Relaxed structures from a DFT study of the etch step *InBr + Br2(g) → *InBr-Br + Br (on 1 As), where Br is shared with In (Br2 splitting its Br-Br bond; once the site has reacted with 1 Br2) on bare InAs(110)

They can include metastable forms and reference structures, such as a clean host or a free molecule. Learned potentials proposed many of the starting structures, and made any amorphous part.

A slab (As30Br2In30), relaxed in r2SCAN+rVV10 with the first 24 atoms held:
62
Lattice="12.9027 0 0 0 12.1648 0 0 0 27.5" pbc="T T F"
As 2.15 1.718 6.001
As 6.451 1.719 6
As 10.752 1.718 6.001
As 2.151 7.801 6
As 6.451 7.801 6
As 10.752 7.801 6
In 0 0.429 6.723
In 4.301 0.43 6.723
In 8.601 0.43 6.723
In 0 6.512 6.723
In 4.301 6.512 6.723
In 8.602 6.512 6.723
In 2.15 3.001 8.326
In 6.451 3 8.326
In 10.753 3.001 8.326
In 2.151 9.083 8.326
In 6.451 9.083 8.326
In 10.752 9.083 8.326
As 0 4.536 8.421
As 4.301 4.535 8.42
As 8.602 4.535 8.42
As 0 10.617 8.421
As 4.301 10.618 8.421
As 8.602 10.618 8.421
As 6.448 1.489 10.495
As 2.142 1.542 10.559
As 10.764 1.534 10.563
In 0.005 6.067 10.574
In 4.295 6.096 10.565
In 8.602 6.098 10.561
As 2.142 7.641 10.568
As 10.764 7.632 10.559
As 6.449 7.652 10.587
In 0.006 12.136 10.585
In 4.269 12.145 10.576
In 8.625 12.147 10.565
In 6.428 3.079 12.582
As 0.026 4.512 12.704
As 8.613 4.526 12.688
As 4.274 4.557 12.717
As 0.014 10.616 12.75
As 8.601 10.581 12.698
As 4.298 10.667 12.735
In 2.173 2.948 12.815
In 10.769 3.005 12.78
In 2.184 9.075 12.821
In 10.773 9.056 12.81
In 6.404 9.078 12.86
In 0.013 0.44 14.445
In 8.821 0.357 14.398
In 0.005 6.495 14.396
In 8.576 6.477 14.413
In 4.308 6.508 14.463
As 6.392 1.396 14.644
In 3.999 0.039 14.861
As 2.139 7.789 15.146
As 10.743 7.758 15.121
As 2.102 1.79 15.183
As 10.793 1.789 15.17
As 6.464 7.795 15.172
Br 6.557 3.07 16.32
Br 4.347 10.701 16.852

A slab (As30Br4In30), relaxed in r2SCAN+rVV10 with the first 24 atoms held:
64
Lattice="12.9027 0 0 0 12.1648 0 0 0 27.5" pbc="T T F"
As 2.15 1.718 6.001
As 6.451 1.719 6
As 10.752 1.718 6.001
As 2.151 7.801 6
As 6.451 7.801 6
As 10.752 7.801 6
In 0 0.429 6.723
In 4.301 0.43 6.723
In 8.601 0.43 6.723
In 0 6.512 6.723
In 4.301 6.512 6.723
In 8.602 6.512 6.723
In 2.15 3.001 8.326
In 6.451 3 8.326
In 10.753 3.001 8.326
In 2.151 9.083 8.326
In 6.451 9.083 8.326
In 10.752 9.083 8.326
As 0 4.536 8.421
As 4.301 4.535 8.42
As 8.602 4.535 8.42
As 0 10.617 8.421
As 4.301 10.618 8.421
As 8.602 10.618 8.421
As 6.448 1.47 10.488
In 8.61 6.114 10.549
As 2.138 1.534 10.558
As 10.766 1.526 10.556
In 0.007 6.072 10.57
In 4.288 6.103 10.559
As 10.771 7.643 10.563
As 2.139 7.651 10.573
As 6.447 7.655 10.583
In 0.007 12.125 10.598
In 4.261 12.133 10.588
In 8.632 12.139 10.568
In 6.449 3.113 12.528
As 0.017 4.505 12.692
As 4.263 4.527 12.678
As 8.631 4.54 12.663
As 8.615 10.576 12.707
In 2.146 2.928 12.817
In 10.77 2.986 12.771
In 2.137 9.068 12.846
In 10.804 9.062 12.824
As 4.286 10.632 12.754
As 0.012 10.654 12.777
In 6.418 9.068 12.861
In 8.879 0.351 14.397
In 4.31 6.459 14.42
In 8.584 6.469 14.405
In 12.893 6.466 14.404
As 6.456 1.433 14.592
In 4.055 0.177 14.736
In 12.89 0.322 14.683
As 2.148 7.724 15.137
As 10.74 7.749 15.132
As 2.101 1.807 15.191
As 10.788 1.843 15.168
As 6.451 7.76 15.158
Br 6.552 3.08 16.298
Br 12.561 10.809 16.891
Br 4.749 10.975 16.973
Br 2.165 10.814 17.168

A slab (As30Br4In30), relaxed in r2SCAN+rVV10 with the first 24 atoms held:
64
Lattice="12.9027 0 0 0 12.1648 0 0 0 27.5" pbc="T T F"
As 2.15 1.718 6.001
As 6.451 1.719 6
As 10.752 1.718 6.001
As 2.151 7.801 6
As 6.451 7.801 6
As 10.752 7.801 6
In 0 0.429 6.723
In 4.301 0.43 6.723
In 8.601 0.43 6.723
In 0 6.512 6.723
In 4.301 6.512 6.723
In 8.602 6.512 6.723
In 2.15 3.001 8.326
In 6.451 3 8.326
In 10.753 3.001 8.326
In 2.151 9.083 8.326
In 6.451 9.083 8.326
In 10.752 9.083 8.326
As 0 4.536 8.421
As 4.301 4.535 8.42
As 8.602 4.535 8.42
As 0 10.617 8.421
As 4.301 10.618 8.421
As 8.602 10.618 8.421
As 6.443 1.5 10.499
As 2.144 7.602 10.532
As 10.768 1.546 10.576
As 2.139 1.551 10.57
In 4.312 6.083 10.563
In 8.602 6.092 10.565
In 12.89 6.053 10.582
As 10.76 7.628 10.558
As 6.451 7.652 10.587
In 0.008 12.134 10.591
In 4.267 12.151 10.577
In 8.624 12.159 10.561
In 6.416 3.09 12.591
As 0.027 4.535 12.737
As 8.605 4.533 12.699
As 4.256 4.576 12.718
In 2.219 9.074 12.72
As 0.017 10.583 12.75
As 8.599 10.585 12.686
As 4.31 10.686 12.75
In 2.166 2.949 12.841
In 10.771 3.015 12.804
In 10.754 9.047 12.813
In 6.405 9.08 12.86
In 0.027 0.419 14.436
In 8.822 0.354 14.392
In 8.538 6.472 14.438
In 12.863 6.544 14.407
In 4.331 6.48 14.52
As 6.403 1.409 14.649
In 4.001 0.059 14.894
As 10.693 7.779 15.141
As 2.092 7.884 15.143
As 2.087 1.789 15.204
As 10.805 1.765 15.17
As 6.449 7.831 15.195
Br 6.638 3.106 16.285
Br 2.783 5.478 16.615
Br 4.361 10.687 16.854
Br 3.297 3.669 18.247

A slab (As30Br4In30), relaxed in r2SCAN+rVV10 with the first 24 atoms held:
64
Lattice="12.9027 0 0 0 12.1648 0 0 0 27.5" pbc="T T F"
As 2.15 1.718 6.001
As 6.451 1.719 6
As 10.752 1.718 6.001
As 2.151 7.801 6
As 6.451 7.801 6
As 10.752 7.801 6
In 0 0.429 6.723
In 4.301 0.43 6.723
In 8.601 0.43 6.723
In 0 6.512 6.723
In 4.301 6.512 6.723
In 8.602 6.512 6.723
In 2.15 3.001 8.326
In 6.451 3 8.326
In 10.753 3.001 8.326
In 2.151 9.083 8.326
In 6.451 9.083 8.326
In 10.752 9.083 8.326
As 0 4.536 8.421
As 4.301 4.535 8.42
As 8.602 4.535 8.42
As 0 10.617 8.421
As 4.301 10.618 8.421
As 8.602 10.618 8.421
As 6.446 1.472 10.498
As 2.14 1.536 10.552
As 10.765 1.539 10.561
In 0.008 6.093 10.554
In 4.302 6.088 10.572
In 8.593 6.092 10.571
As 2.153 7.649 10.575
As 10.755 7.634 10.559
As 6.446 7.659 10.595
In 0.003 12.133 10.589
In 4.26 12.131 10.587
In 8.636 12.149 10.552
In 6.464 3.072 12.565
As 0.021 4.533 12.666
As 4.289 4.526 12.722
As 8.62 4.544 12.725
As 8.597 10.586 12.659
In 2.154 2.965 12.787
In 10.779 3.02 12.768
In 2.177 9.076 12.842
In 10.767 9.056 12.814
As 0.007 10.628 12.765
As 4.291 10.676 12.761
In 6.401 9.083 12.881
In 8.924 0.276 14.43
In 12.901 0.469 14.449
In 12.894 6.486 14.384
In 4.303 6.493 14.454
In 8.566 6.512 14.457
As 6.35 1.343 14.728
In 3.886 0.059 14.867
As 2.129 7.76 15.145
As 10.75 7.775 15.133
As 10.797 1.843 15.156
As 2.056 1.863 15.169
As 6.43 7.802 15.198
Br 6.469 3.158 16.247
Br 7.432 11.523 16.491
Br 3.879 10.673 16.853
Br 8.43 9.808 17.991

A slab (As30Br4In30), relaxed in r2SCAN+rVV10 with the first 24 atoms held:
64
Lattice="12.9027 0 0 0 12.1648 0 0 0 27.5" pbc="T T F"
As 2.15 1.718 6.001
As 6.451 1.719 6
As 10.752 1.718 6.001
As 2.151 7.801 6
As 6.451 7.801 6
As 10.752 7.801 6
In 0 0.429 6.723
In 4.301 0.43 6.723
In 8.601 0.43 6.723
In 0 6.512 6.723
In 4.301 6.512 6.723
In 8.602 6.512 6.723
In 2.15 3.001 8.326
In 6.451 3 8.326
In 10.753 3.001 8.326
In 2.151 9.083 8.326
In 6.451 9.083 8.326
In 10.752 9.083 8.326
As 0 4.536 8.421
As 4.301 4.535 8.42
As 8.602 4.535 8.42
As 0 10.617 8.421
As 4.301 10.618 8.421
As 8.602 10.618 8.421
As 6.479 1.441 10.456
In 4.318 6.11 10.541
As 2.133 7.602 10.519
As 2.134 1.532 10.57
As 10.767 1.534 10.55
In 8.607 6.104 10.565
In 12.866 6.078 10.563
As 6.458 7.671 10.603
As 10.749 7.669 10.598
In 4.277 12.14 10.583
In 8.66 12.11 10.595
In 12.898 12.118 10.614
In 6.497 3.016 12.531
As 4.273 4.412 12.566
As 8.624 4.55 12.693
As 12.869 4.502 12.684
In 2.104 9.158 12.65
In 10.717 2.907 12.819
As 4.314 10.606 12.752
As 8.62 10.703 12.803
As 12.895 10.709 12.83
In 2.08 2.909 12.853
In 6.519 9.101 12.882
In 10.768 9.133 12.854
In 4.725 6.183 14.355
In 12.656 6.401 14.442
In 4.036 0.364 14.49
In 8.632 6.478 14.457
As 2.28 7.323 14.625
As 6.475 1.432 14.66
In 12.835 0.255 14.919
In 8.915 0.102 14.958
As 2.074 1.805 15.245
As 10.771 1.88 15.195
As 6.502 7.798 15.227
As 10.712 7.864 15.237
Br 6.24 3.269 16.176
Br 2.63 8.835 16.395
Br 8.292 10.632 16.776
Br 12.463 10.828 16.858
